{"formula": "Ta-Nb-Re compound Ta₃NbRe₄", "sg": "No. 139", "case": "(101) surface", "xc": "DFT (r2SCAN)", "E_vac − EF [eV]": 4.13}
{"formula": "Nb10O23", "sg": "C2/m", "case": "(110) surface", "xc": "DFT (r2SCAN)", "E_vac − EF [eV]": 3.90}
{"formula": "Co₅AlTe₂ (cobalt aluminum telluride)", "sg": "No. 139", "case": "(001) surface", "xc": "DFT (r2SCAN)", "E_vac − EF [eV]": 4.67}
{"formula": "Sn₃Te (tin telluride)", "sg": "No. 123", "case": "(001) surface", "xc": "r2SCAN+rVV10", "E_vac − EF [eV]": 4.35}
{"formula": "La-Ni-Ru compound LaNi₄Ru", "sg": "No. 65", "case": "(221) surface", "xc": "DFT (r2SCAN)", "E_vac − EF [eV]": 3.68}
{"formula": "Hf4Ge2N3", "sg": "P-3m1", "case": "(0001) surface", "xc": "DFT (r2SCAN)", "E_vac − EF [eV]": 5.40}
{"formula": "TiVGe (titanium vanadium germanide)", "sg": "No. 129", "case": "(001) surface", "xc": "DFT (r2SCAN)", "E_vac − EF [eV]": 3.42}
{"formula": "Ni₃P (nickel phosphide)", "sg": "No. 62", "case": "(111) surface, NSP calculation", "xc": "r2SCAN+rVV10", "E_vac − EF [eV]": 4.73}